Calculated properties

At the TASK level, PbB2O3F2 in P31m, No. 157 shows a calculated min. direct gap of 7.506 eV.